[DFT-r2SCAN] ordered Ba0.5Sr0.5Si2 (110) surface (C2221), 13.3 Å slab: mean nearest-neighbor separation = 2.646 Å, height difference between the highest and lowest nuclei in the film = 11.84 Å, shortest interatomic contact = 2.277 Å
[PBE+D3(BJ)] ZrSnS4 (P2/m), sheet, 1 layer: mean nearest-neighbor separation = 2.558 Å, thickness between the outermost atoms = 2.951 Å, a = 3.642 Å, lattice parameter b = 6.387 Å
[DFT-PBEsol] NiMg (110) surface (Pm-3m), 10.6 Å slab: mean nearest-neighbor separation = 2.557 Å, height difference between the highest and lowest nuclei in the film = 8.928 Å, shortest interatomic contact = 2.476 Å
[DFT-PBEsol] tantalum(III) nitride (TaN) (P-62m), (10-10) slab, 16.5 Å slab: mean nearest-neighbor separation = 2.073 Å, height difference between the highest and lowest nuclei in the film = 14.59 Å, shortest interatomic contact = 2.033 Å